| Formula | Space group | System | Theory | Remark | Result |
|---|---|---|---|---|---|
| cubic ZrN | Fm-3m, #225 | Be_N center, element-rich limits at μi = μi(pure element) or where a vacancy formation energy reaches zero, other compounds neglected | optB86b-vdW on r2SCAN geometries | not checked against measurements | heat of solution of bulk beryllium at the Zr-rich limit 1.46 eV; heat of solution of bulk beryllium at the N-rich limit 4.28 eV |
| Ni3Si | Pm-3m | Zn on Si's site | r2SCAN | not checked against measurements | heat of solution of zinc (references: bulk Zn and bulk Si) 1.27 eV |
| hexagonal TaSi2 | P6222, #180 | Ca_Si center, element-rich limits at μi = μi(pure element) or where a vacancy formation energy reaches zero, other compounds neglected | PBEsol on r2SCAN geometries | not checked against measurements | heat of solution of bulk calcium at the Ta-rich limit 2.73 eV; heat of solution of bulk calcium at the Si-rich limit 3.60 eV |
| trigonal Ta2C | P-3m1, #164 | Ga_C center | optB86b-vdW on r2SCAN geometries | not checked against measurements | defect formation energy of dissolved Ga, carbon chemical potential from diamond, Ga from its bulk 5.57 eV |
| WC | P-6m2 | interstitial Ti | RPBE on r2SCAN geometries | not checked against measurements | dissolution energy of Ti, referenced to bulk Ti 9.35 eV |
| cubic CoSi2 | Fm-3m, #225 | Cr_Co center, element-rich limits at μi = μi(pure element) or where a vacancy formation energy reaches zero, other compounds neglected | RPBE on r2SCAN geometries | not checked against measurements | heat of solution of bulk chromium at the Co-rich limit 2.29 eV; heat of solution of bulk chromium at the Si-rich limit 1.05 eV |
| orthorhombic TiSi | Pnma, #62 | Re_Si center, element-rich limits at μi = μi(pure element) or where a vacancy formation energy reaches zero, other compounds neglected | optB86b-vdW on r2SCAN geometries | not checked against measurements | heat of solution of bulk rhenium at the Ti-rich limit 0.86 eV; heat of solution of bulk rhenium at the Si-rich limit 2.40 eV |
| interstitial W atom in amorphous hydrogenated silicon carbonitride, a-SiCN:H, containing 39 at.% H | - | for q = 0, averaged over cells with only the lowest-energy site of each counted | DD-PBE0 on r2SCAN geometries | not checked against measurements; the glass is a bond-switching model; the glass settled further in some cells | solution energy relative to a free W atom -3.88 eV |
| HfN | Fm-3m | Br trapped at a vacancy of N, Br next to 6 Hf and 12 N, including the vacancy's formation, Br taken from Br2 gas, removed N referred to the pure element | RPBE on rescaled r2SCAN geometries | not checked against measurements | solution energy E_sol excluding zero-point energy 7.18 eV; heat of solution with the ZPE correction calculated in r2SCAN 7.22 eV |
| hexagonal Ta5N6 | P63/mcm, #193 | one F atom captured by the Ta monovacancy, minimum-energy V_Ta site, F neighbors: 2 Ta + 4 N, incl. E_f(V_Ta), μ_F from HF consumed and H2 formed, μ_Ta from elemental Ta | r2SCAN+rVV10 on rescaled r2SCAN geometries | not checked against measurements; the real crystal is probably full of vacancies, unlike this ideal one; a site further from the vacancy may bind it more | solution energy E_sol excluding zero-point energy 2.39 eV; heat of solution with the ZPE correction calculated in r2SCAN 2.36 eV |
| an extra Ni atom in amorphous GeSe | - | charge +2, Fermi level at mid-gap, mean over cells' lowest sites | r2SCAN | not checked against measurements; a learned potential made the glass | dissolution energy relative to bulk Ni 0.13 eV; solution energy relative to a free Ni atom -4.46 eV |
| hexagonal Ti3SiC2 | P63/mmc, #194 | Nb_Si center | r2SCAN | not checked against measurements | heat of solution of niobium (references: bulk Nb and bulk Si) 1.49 eV |
| Sn atom dissolved interstitially in amorphous LaAlO3 | - | charge state +1, EF at midgap, averaged over the lowest-energy site of each cell | HSE06 on r2SCAN geometries | not checked against measurements; a learned potential made the glass | solution energy relative to a free Sn atom -1.42 eV |
| orthorhombic MoN | Pnma, #62 | Rh_N center, element-rich limits at μi = μi(pure element) or where a vacancy formation energy reaches zero, other compounds neglected | PBEsol on r2SCAN geometries | not checked against measurements; the perfect host can distort, which makes this less sure | heat of solution of bulk rhodium at the Mo-rich limit 4.77 eV; heat of solution of bulk rhodium at the N-rich limit 5.84 eV |
| Sn atom dissolved interstitially in amorphous HfO2 | - | charge state +4, EF at midgap, averaged over the lowest-energy site of each cell | PBEsol on r2SCAN geometries | not checked against measurements; a learned potential made the glass | dissolution energy relative to bulk Sn 1.99 eV; solution energy relative to a free Sn atom -1.58 eV |
| Ir atom dissolved interstitially in amorphous Hf2Si2O5N2 | - | charge state +1, EF at midgap, averaged over the lowest-energy site of each cell | r2SCAN | not checked against measurements; a learned potential made the glass | dissolution energy relative to bulk Ir 2.93 eV; solution energy relative to a free Ir atom -4.17 eV |
| Ir atom dissolved interstitially in amorphous InGaZnO4 | - | charge state +3, EF at midgap, averaged over the lowest-energy site of each cell | r2SCAN+rVV10 on r2SCAN geometries | not checked against measurements; a learned potential made the glass; charge or spin leaves the guest in some cells | dissolution energy relative to bulk Ir 0.27 eV; solution energy relative to a free Ir atom -7.31 eV |
| hexagonal ZrB2 | P6/mmm, #191 | Au_Zr center, element-rich limits at μi = μi(pure element) or where a vacancy formation energy reaches zero, other compounds neglected | PBEsol on r2SCAN geometries | not checked against measurements; may not be converged with the cell's size | heat of solution of bulk gold at the Zr-rich limit 6.61 eV; heat of solution of bulk gold at the B-rich limit 3.36 eV |
| tetragonal Ti2N | P42/mnm, #136 | La_Ti center, element-rich limits at μi = μi(pure element) or where a vacancy formation energy reaches zero, other compounds neglected | optB86b-vdW on r2SCAN geometries | not checked against measurements | heat of solution of bulk lanthanum at the Ti-rich limit 4.12 eV; heat of solution of bulk lanthanum at the N-rich limit 1.94 eV |
| an extra Ni atom in amorphous Zr2Al2O7 | - | charge -1, Fermi level at mid-gap, mean over cells' lowest sites | r2SCAN | not checked against measurements; a learned potential made the glass; charge or spin leaves the guest in some cells | dissolution energy relative to bulk Ni 3.78 eV; solution energy relative to a free Ni atom -0.81 eV |
| excess W atom dissolved in fluorosilicate glass (SiOF) at 7% F | - | charge state +1, EF at midgap, averaged over the lowest-energy site of each cell | PBEsol on r2SCAN geometries | not checked against measurements; the glass is a bond-switching model | dissolution energy relative to bulk W 6.62 eV; solution energy relative to a free W atom -2.53 eV |
| cubic RhAl | Pm-3m, #221 | Ta_Al center | RPBE on r2SCAN geometries | not checked against measurements; may not be converged with the cell's size | heat of solution of tantalum (references: bulk Ta and bulk Al) 1.76 eV |
| cubic NiSi2 | Fm-3m, #225 | Rh_Si center, element-rich limits at μi = μi(pure element) or where a vacancy formation energy reaches zero, other compounds neglected | RPBE on r2SCAN geometries | not checked against measurements; may not be converged with the cell's size | heat of solution of bulk rhodium at the Ni-rich limit -1.24 eV; heat of solution of bulk rhodium at the Si-rich limit -0.77 eV |
| hexagonal MoC | P-6m2, #187 | interstitial vanadium | PBEsol on r2SCAN geometries | not checked against measurements | dissolution energy of V, referenced to bulk V 6.28 eV |